With r2SCAN on r2SCAN+rVV10 geometries, we obtain for a surface Mo atom (bonded to 10 Mo, and to Cl and Si of the adsorbate; 0.1 Å above the adsorbate-free surface's top heavy atom) beside intact adsorbed SiH2Cl2 on bare Mo(110) slab (coverage 0.89 per nm²) (remark: at best metastable, as a reacted form is lower) a Bader charge of Mo (ground state) of 0.22 e and a Bader charge of Mo (with the core hole, counting its charge) of -0.23 e.